First-principles data

When CaMgYWO6 (space group Cm) is calculated with r2SCAN, the crystallographic density Dx is 5.758 g/cc, the average nearest-neighbor distance ⟨dNN⟩ is 2.029 Å, the lattice parameter a is 9.483 Å, the b-axis lattice constant is 5.812 Å, the cell parameter along the c axis is 5.448 Å and the lattice angle β of the conventional cell is 123.7 deg.